Calculated properties

According to HSE06, the (110) face of Y2CuGa (#225) (7.4 Å thick layer) (remark: doubtful: it includes the strain energy of another functional's geometry) has a surface energy of 1.17 J/m2.

At the PBEsol level, a thin (110)-oriented layer of ScPtAgZn (with a thickness of about 9 Å) shows a work function of 4.18 eV.

At the HSE12s level, Sr4Ru2CoNiSi4 (#121) shows a calculated band gap of 0.00 eV.

At the PET-MAD-S 1.6+D3(BJ) (machine-learned potential) level, SrSiF (C2/m) shows a volume of 19.7 Å³/atom.

At the r²SCAN+D3(BJ) level, a free-standing 2D crystal of ZrPt2Se5Te (#8) (N = 2 layers) (remark: doubtful) shows an ionization energy of 5.22 eV.

At the SOGGA level, CrAl5 (#15) shows a density of states within about 0.4 eV of the Fermi level of 0.372 states/eV per atom.

According to HSE06, a neutral Ag antisite on the Se site (Ag_Se) in Pd2AgSe4 (#227) (56-atom cell, chemical potentials of the pure elements) (remark: doubtful: it includes the strain energy of another functional's geometry) has a defect formation energy of 0.53 eV.

At the HISS level, CuF3 (#12) shows a net moment of 0.50 μB/atom.

At the r²SCAN level, Cd2Hg2ZnTe5 (#119) shows a hole mass (harmonic mean over directions) of 0.114 m_e.

According to PET-OMAD-S (machine-learned potential), the (110) surface of YScRhPt (P4mm) (11.7 Å film) has a surface energy of 1.22 J/m2.

According to r²SCAN+D3(BJ)-ATM, the (100) surface of CrB-type NbB (Cmcm) (9.8 Å film) has a density of states within about 0.2 eV of the Fermi level of 0.446 states/eV per atom.

At the r²SCAN level, Ni at the Co position (Ni_Co) (site 1 of 3) in Co6Pd (#166) (with 4.17% nickel) shows a lattice constant a of 2.540 Å, a lattice constant c of 43.18 Å, a mean distance from the doped site to its 12 nearest neighbours of 2.504 Å and a change in volume per atom of -0.307 %.

At the PET-OMAD-S (machine-learned potential) level, Mo3IrPt2 (P2/m) shows a volume of 14.8 Å³/atom.

At the TM level, Bi substituting for Sb in HfTiSb (P4/nmm) (1 in 8) (remark: doubtful: it includes the strain energy of another functional's geometry) shows a substitution energy of 1.23 eV.

At the PBEsol level, PtAu3 (P4/mmm) shows a density of states within about 0.2 eV of the Fermi level of 0.407 states/eV per atom and a mean Fermi velocity of 8.068 10⁵ m/s.

According to HSE12s, the (11-20) face of La2CoNiO6 (#148) (10.9 Å thick layer) (remark: doubtful: this k-mesh is coarse for a metal) has a work function of 6.35 eV.